VCoNiSi3 [R3m] | DFT (PBEsol) (remark: doubtful: the gap is so narrow that the bands may be crossed or inverted) | calculated bandgap energy: 0.04 eV
cubic perovskite YAlO3 | DFT (PBEsol) | extinction coefficient at 193 nm: 1.471 | long-wavelength index of refraction (isotropic average): 2.164 | refractive index difference n_e − n_o: 0.000 [measured: YAlO3 (Pnma): refractive index 1.95 (298 K, Ce-activated), size of the birefringence 0.017 (single crystal, at 589 nm)]